DFT results

When the reaction Mo(CO)6 → Mo(CO)5* + CO* at a full inhibitor layer of acetylacetone (enol) (bound by Hacac → C5H7O2* + ½ H2; 3.4 per nm²) on clean (100)-oriented TiN surface (cell footprint 1.78 nm², gas pressure set to 10 Pa) is calculated with transition-state theory on optB88-vdW//r2SCAN+rVV10 (remark: not checked against measurements; its electronic state is in doubt; the product can fall back, so it assumes a further step that takes 1 s; with estimated vibrations), the lg(r_net / s⁻¹) per site, competing pathways excluded, T = 150 °C is -26.8, the lg(r_net / s⁻¹) per site, competing pathways excluded, T = 250 °C is -24.7 and the lg(r_net / s⁻¹) per site, competing pathways excluded, T = 350 °C is -23.2.
When the reaction O-H* + HfCp(NMe2)3 → O-Hf(C5H5)(NMe2)2* + HNMe2 (HfCp(NMe2)3 = (cyclopentadienyl)tris(dimethylamido)hafnium) at a full inhibitor layer of 1,2,4-triazole (bound by triazole + OH* → C2H2N3* + H2O; 4.2 per nm²), less one molecule per cell, on amorphous HfO2 film surface with an areal OH density of 6.7/nm² (surface cell area 1.19 nm²) is calculated with rev-vdW-DF2//r2SCAN+rVV10 (remark: not checked against measurements; a surface atom is drawn up, over an unknown barrier; from a constrained structure, not a true saddle; one patch of a glass that a learned potential made; the top may be a constrained point on the way into the layer), the apparent activation energy relative to the separated reactants is 0.37 eV and the ΔETS, inhibited minus uninhibited surface, each at its best site is 1.77 eV.